First-principles data

At the vdW-DF2 level, TaPt8 [I4/mmm] (+1.6% uniaxial strain along [100]) shows an average DOS within approximately ±0.2 eV of the Fermi level of 1.012 states/eV per atom, a strain energy of 1.632 meV per atom and a σ (uniaxial, tension positive) of 1.821 GPa. According to PBEsol+D3, InSb2 [P-3m1] has an average DOS within approximately ±0.2 eV of the Fermi level of 0.534 states/eV per atom and an avg. Fermi velocity v_F of 10.14 10⁵ m/s. At the r2SCAN meta-GGA level, tetragonal Zr₂MoRh [P4/mmm] (with the lattice vectors of Zr₂MoAg) shows an average DOS within approximately ±0.2 eV of the Fermi level of 0.846 states/eV per atom, an avg. Fermi velocity v_F of 3.264 10⁵ m/s, a ħω_p (directional average) of 4.178 eV, an unscreened plasma energy in the basal plane of 4.249 eV, an intraband plasma frequency ω_p (E ∥ c) of 4.034 eV and a mean ρ_0 × λ over crystal directions of 12.51 10⁻¹⁶ Ω m². At the r²SCAN+rVV10 level, monoclinic Mo₂PtS₆ [C2/m] (with the lattice vectors of Sn₂PtS₆) shows an average DOS within approximately ±0.2 eV of the Fermi level of 0.369 states/eV per atom. According to r2SCAN meta-GGA, trigonal Mg₂YAs₂ [P3̄m1] has an average DOS within approximately ±0.2 eV of the Fermi level of 0.315 states/eV per atom, a Voigt–Reuss–Hill shear modulus of 42.69 GPa, a polycrystalline Young's modulus (Hill) of 106.6 GPa, an elastic modulus C11 of 120.0 GPa, an elastic modulus C12 of 48.65 GPa and an elastic modulus C13 of 45.34 GPa. According to AM05, tetragonal TiPt₃In₂ [P4/mmm] (with the lattice vectors of TiRh₃In₂) has an average DOS within approximately ±0.2 eV of the Fermi level of 0.578 states/eV per atom. At the DFT (PBEsol) level, trigonal TiWNi₂Zn₂ [P3̄m1] shows an average DOS within approximately ±0.2 eV of the Fermi level of 0.427 states/eV per atom, a Voigt–Reuss–Hill shear modulus of 84.69 GPa, a polycrystalline Young's modulus (Hill) of 221.2 GPa, an elastic modulus C11 of 342.7 GPa, an elastic modulus C12 of 128.1 GPa and an elastic modulus C13 of 102.2 GPa. At the PBEsol+SOC level, tetragonal Ba₃CuN₂O [P4/mmm] shows an average DOS within approximately ±0.2 eV of the Fermi level of 0.492 states/eV per atom. At the DFT (PBEsol) level, tetragonal Ga₂SbBi [P4̄m2] (with the lattice vectors of In₂SbBi) shows an average DOS within approximately ±0.2 eV of the Fermi level of 0.129 states/eV per atom. At the r²SCAN+SOC level, trigonal VReP₂ [P3̄m1] shows an average DOS within approximately ±0.2 eV of the Fermi level of 0.513 states/eV per atom and an avg. Fermi velocity v_F of 4.182 10⁵ m/s. According to r2SCAN meta-GGA, tetragonal Mn₂Fe₂Ni [I4mm] (uniaxially strained by +1% along [001]) has an average DOS within approximately ±0.2 eV of the Fermi level of 0.597 states/eV per atom, an electron spin polarization in an energy window around E_F of -52.19 %, a maximum atom-resolved spin moment of 3.847 Bohr magnetons, a strain energy of 0.521 meV per atom and a σ (uniaxial, tension positive) of 0.919 GPa. At the MS-B86bl level, Au2Al [P63/mmc] shows an average DOS within approximately ±0.2 eV of the Fermi level of 0.284 states/eV per atom.